First-principles data

Crystal, Space group, System, Theory, Result
skutterudite LaFe3CoSb12, R-3, -, DFT-r2SCAN, computed electronic band gap 0.71 eV
Mn2NiBe, P4/nmm, (103)-oriented surface, DFT-r2SCAN, E_surf 2.29 J m-2
PbBi4Mg2Ti3O15, P1, -, DFT-HSE06, cell volume per atom 13.8 Å³ per atom
ZnAl5, P63/mmc, -, "r²SCAN, for the best-conducting or the mean polarisation", energy of the first plasmon for the polarisation of highest conductivity or averaged over polarisations 15.75 eV
ordered Ga0.75Al1.25O3, Pm, temperature: 300, DFT-r2SCAN, phonon thermal conductivity along the c axis at room temperature from r2SCAN Boltzmann transport calculations 18.29 W/m·K
LiTcO2, R-3m, -, SCAN, ΔH_f -1.74 eV atom⁻¹
Ta2Pt2InGa, P-4m2, -, DFT-r2SCAN, shear modulus 76 GPa; E-modulus 201 GPa
SrGa2Al3TaO11, P6_3mc, -, DFT-r2SCAN, bulk modulus B_0 164 GPa
Ca2Pd2Zn, Immm, (013)-oriented surface, DFT-r2SCAN, electron work function 3.22 eV
Mn2Fe2Al2Si5, P-4c2, -, DFT-r2SCAN, total magnetic moment per atom 0.00 Bohr magnetons per atom
Sc2O, C2/c, -, DFT-PBEsol, bulk modulus B_0 113 GPa
Ga2Al4Sb3As3, C2, -, r²SCAN+rVV10, bulk modulus B_0 66 GPa